DFT results

Task: estimate the HSE06 on r²SCAN geometries result for a Zn atom (bonded to 4 O; 3.33 Å from the defect) at an O vacancy (charge 0; the missing O was bonded to 1 Ga and 2 Zn; nearest metals Ga at 1.5 Å, Zn at 1.5 Å, Zn at 1.9 Å, Ga at 3.0 Å and Zn at 3.3 Å) in a-Ga-Zn-O (cation ratio Ga:Zn = 1:2) (remark: such values missed their lab check; a learned potential made the glass).
Answer: C_Q (e²qQ/h) of ⁶⁷Zn 14.3 MHz